single Re atom on freestanding pristine monolayer InSe, at the transition state for passing through; r2SCAN+rVV10 (remark: the spin state depends on the k-mesh); atomic moment of rhenium by Hirshfeld analysis: 4.98 μB; net spin magnetization: 5 μB
Re adatom on free-standing 1H-WS₂ monolayer with a W monovacancy, where it lands; r2SCAN+rVV10 (remark: the spin state depends on the k-mesh); atomic moment of rhenium by Hirshfeld analysis: 0.28 μB; net spin magnetization: 1 μB